Simulation summary

Crystal  System  Functional  Remark  Core-level Ga 2p3/2 binding energy (from the vacuum level of the adsorbate-free surface, calibrated to one measured line) [eV]
(OH + H)/GaN(101̄0) (one Ga-OH bond per top Ga, one N-H bond per top N)  surface Ga atom (bonded to 3 N, and to Cl of the adsorbate; 1.7 Å below the adsorbate-free surface's top heavy atom) beside reacted SiMe3Cl (split into C3H10OSi (with OH from the slab, with no bond to the surface) and Cl (on Ga)), surface coverage 1.01 nm⁻²  HSE06 ΔSCF on r2SCAN+rVV10 geometries  its lab check passed, but had no case like this; its calibration, in a metal, may not carry over; other products may be lower  1122.72
(010) β-Ga₂O₃ hydroxylated to 5.8 bridging and 5.8 terminal OH/nm²  surface Ga atom (bonded to 5 O, and to O of the adsorbate; 1.8 Å below the adsorbate-free surface's top heavy atom) beside the adsorbed product of the step O-GaMe2* + H2O → O-GaMe(OH)* + CH4 (earlier: GaMe3 binds at O-H and loses Me as CH4), surface coverage 0.73 nm⁻²  PBEsol ΔSCF on r2SCAN+rVV10 geometries  its lab check passed, but had no case like this; its calibration, in a metal, may not carry over; the product may have lower forms  1122.05